Computed values

Within r2SCAN ΔSCF on r2SCAN+rVV10 geometries, a surface Ru atom (bonded to 6 Al and 4 Ru, and to Al of the adsorbate; level with the adsorbate-free surface's top heavy atom) beside reacted AlCl3 (split into AlCl2 (on Ru) and Cl (on Al and Ru)) on RuAl(110) (clean surface) (coverage 1.00 per nm²) (remark: its lab check passed, but had no case like this; other products may be lower) is found to have a binding energy offset of the ruthenium 3d5/2 photoemission peak from the substrate's own peak of 0.06 eV, a Ru 3d5/2 initial-state shift vs. the substrate line of 0.09 eV and a core-hole screening contribution to the Ru 3d5/2 BE shift relative to the substrate signal of -0.03 eV.